According to DFT (PBEsol), a substitutional Pt impurity at the Nb site in gadolinium orthoniobate (space group C2/c, #15) (sublattice concentration 1/4) has a length of lattice vector a of 6.947 angstrom, a cell parameter along the b axis of 10.94 angstrom, a unit-cell parameter c of 5.067 angstrom, a ⟨d<sub>NN</sub>⟩ (dopant site, 4-fold coordination) of 1.948 angstrom and a change in average atomic volume of -0.401 %.

According to DFT (r2SCAN), ScCoIn5 (space group P4/mmm) has a density of states within about 0.4 eV of the Fermi energy of 0.388 states/eV per atom.

According to rev-vdW-DF2, neutral antisite In on the Sb sublattice in palladium indium antimonide Pd<sub>6</sub>InSb (space group P4/mmm, #123) (32-atom supercell, elemental reference states) (remark: doubtful: it includes the strain energy of another functional's geometry) has a formation energy E<sub>f</sub> of -0.4 eV.

At the DFT (LDA) level, the (001) face of tellurium (space group Pm-3m, #221) (thickness t = 13.0 Å) shows a density of states within about 0.2 eV of the Fermi energy of 0.527 states/eV per atom.

According to DFT (r2SCAN), the cobalt silicide Co<sub>4</sub>Si<sub>5</sub> (space group P2<sub>1</sub>/m, #11) has a density of states within about 0.4 eV of the Fermi energy of 0.313 states/eV per atom.

At the DFT (LDA) level, the (001) face of nickel bismuth oxide NiBi<sub>2</sub>O<sub>6</sub> (space group P4<sub>2</sub>/mnm, #136) (thickness t = 4.9 Å) (remark: doubtful: it includes the strain energy of another functional's geometry) shows an E<sub>surf</sub> of 1.3 J m⁻².

At the DFT (PBEsol) level, the (100) face of lanthanum ruthenium selenide La<sub>5</sub>RuSe<sub>4</sub> (space group I4/m, #87) (thickness t = 9.5 Å) shows an E<sub>surf</sub> of 0.9 J m⁻².

At the DFT (r2SCAN) level, the (100) face of intermetallic Mg<sub>3</sub>Rh<sub>2</sub>Zn<sub>4</sub> (space group C2/m, #12) (thickness t = 12.5 Å) shows an average nearest-neighbour interatomic distance of 2.629 angstrom, an extent of the slab's atomic coordinates along the surface normal of 11.61 angstrom and a shortest interatomic distance d<sub>min</sub> of 2.505 angstrom.

According to PBEsol+DMFT, the (100) face of intermetallic FePdNi (space group I4mm, #107) (thickness t = 5.2 Å) has a largest lasting magnetic moment of any d shell in the paramagnetic regime of 2.801 μB and a maximum short-time (τ = 0) d-shell moment of 2.920 μB.

According to HSE12, a substitutional C impurity at the N site (site 1 of 7) in tantalum niobium nitride Ta<sub>3</sub>Nb<sub>4</sub>N<sub>7</sub> (space group Amm2, #38) (dopant: C, 7.14%) has a density of states within about 0.4 eV of the Fermi energy of 0.145 states/eV per atom.

According to DFT (LDA), a substitutional As impurity at the Sb site (site 4 of 6) in indium gallium aluminum antimonide In<sub>2</sub>GaAl<sub>3</sub>Sb<sub>6</sub> (space group Pm, #6) (sublattice concentration 1/24) (remark: doubtful: it includes the strain energy of another functional's geometry) has a substitution energy E<sub>sub</sub> of -0.3 eV.

According to DFT (r2SCAN), the (100) face of Hf<sub>2</sub>CN (space group P4/nmm, #129) (thickness t = 4.8 Å) has a workfunction of 3.4 eV.

At the DFT (PBEsol) level, a neutral V vacancy in Ta12V (space group R-3m) (52-atom cell) shows a density of states within about 0.4 eV of the Fermi energy of 0.923 states/eV per atom.

According to mBEEF, the (100) face of sodium zinc arsenate (space group I-4, #82) (thickness t = 12.8 Å) (remark: doubtful: it includes the strain energy of another functional's geometry) has an E<sub>surf</sub> of 0.7 J m⁻².

At the DFT (LDA) level, a two-dimensional crystal of C<sub>3</sub>N<sub>2</sub>H<sub>4</sub>I (space group C2/m, #12) (1-layer) shows an electron affinity (EA) of 3.3 eV.

According to DFT (LDA), a (10-10) film of MgSc3In2 (about 9 Å thick ({211} on the underlying cubic axes), with Ga for the outermost In) has a workfunction of 3.2 eV.

According to DFT (r2SCAN), CdZn<sub>3</sub>STe<sub>3</sub> (space group Cm, #8) has an average volume per atom of 28 Å^3/atom.

At the vdW-DF2 level, Si<sub>4</sub>PN<sub>3</sub> (space group C2/m, #12) (remark: doubtful: the gap is so narrow that the bands may be inverted) shows an effective mass of electrons of 0.36 mₑ.

According to PET-OMat-S (machine-learned potential), InCuHfSeS<sub>2</sub> (space group P2<sub>1</sub>/m, #11) has an E<sub>form</sub> of -0.9 eV/atom.

According to DFT (r2SCAN), a substitutional Pb impurity at the Zr site (site 1 of 4) in hafnium zirconium molybdenum nitride HfZr<sub>4</sub>MoN<sub>6</sub> (space group P3m1, #156) (sublattice concentration 1/16) has a density of states within about 0.4 eV of the Fermi energy of 0.353 states/eV per atom.

At the GAM level, neutral antisite Sn on the In sublattice in nickel indium tin selenide Ni<sub>3</sub>InSnSe<sub>2</sub> (space group R-3m, #166) (28-atom supercell, elemental reference states) shows a formation energy E<sub>f</sub> of 0.1 eV.

At the r2SCAN+SOC level, a substitutional Ge impurity at the Sb site in A15 V<sub>3</sub>Sb (sublattice concentration 1/8) (remark: doubtful: it includes the strain energy of another functional's geometry) shows a substitution energy E<sub>sub</sub> of -0.4 eV.

At the DFT (r2SCAN) level, a two-dimensional crystal of nickel aluminum selenide Ni<sub>5</sub>AlSe<sub>2</sub> shows a workfunction of 4.9 eV.

According to OFR2, intermetallic ScCu<sub>5</sub> (space group F-43m, #216) (remark: doubtful: it includes the strain energy of another functional's geometry) has an E<sub>form</sub> of -0.2 eV/atom.

At the DFT (PBEsol) level, a substitutional Cd impurity at the Pd site in palladium boride Pd<sub>2</sub>B (space group Pnnm, #58) (sublattice concentration 1/16) shows a density of states within about 0.4 eV of the Fermi energy of 0.247 states/eV per atom.

At the hybrid DFT (HSE06) level, Zn<sub>2</sub>HgIn<sub>3</sub>P<sub>3</sub>S<sub>3</sub> (space group Cm, #8) shows an average distance d<sub>avg</sub> from Hg to the 4 nearest atoms of 2.621 angstrom and an average distance d<sub>avg</sub> from Zn to the 4 nearest atoms of 2.417 angstrom.

At the DFT (r2SCAN) level, a substitutional As impurity at the Se site (next to 2 Mo and 1 Zr) in a sheet of zirconium molybdenum selenide ZrMoSe<sub>4</sub> (sublattice concentration 1/24) shows a length of lattice vector a of 3.545 angstrom, a cell parameter along the b axis of 12.26 angstrom, an out-of-plane distance between the outermost atoms of 3.410 angstrom and a per-atom area change ΔA/A<sub>0</sub> of 1.672 %.

At the EAM (force field) level, the (11-20) face of intermetallic MoCoNi (space group P3m1, #156) (thickness t = 6.5 Å) shows an E<sub>surf</sub> of 2.0 J m⁻².

According to PET-MAD-S 1.6 (machine-learned potential), a neutral W monovacancy (site 1 of 2) in titanium tungsten niobium oxide TiW<sub>2</sub>NbO<sub>8</sub> (space group Pmmm, #47) (36-atom supercell, elemental reference states) has a formation energy E<sub>f</sub> of 0.1 eV.

According to DFT (PBEsol), a (10-10)-oriented film of intermetallic Fe<sub>6</sub>Co<sub>5</sub>Ni (approximately 10 Å thick, {211} in cubic notation) has a density of states within about 0.2 eV of the Fermi energy of 0.884 states/eV per atom, a spin polarisation near the Fermi level of -60.33 % and a largest local spin magnetic moment μ<sub>spin</sub> of 2.925 μB.

According to DFT (PBEsol), a substitutional Na impurity at the Al site in strontium aluminum niobate (space group Fm-3m, #225) (sublattice concentration 1/4) (remark: doubtful: the moment doesn't fit the electron count, so bands are partly filled on this k-mesh) has a total magnetization of the cell of 1.817 μB and a largest local spin magnetic moment μ<sub>spin</sub> of 0.271 μB.

According to SG4, the (110) face of Sc<sub>4</sub>Te<sub>4</sub>Se (space group C2/m, #12) (thickness t = 15.1 Å) (remark: doubtful: it includes the strain energy of another functional's geometry) has an E<sub>surf</sub> of 1.0 J m⁻².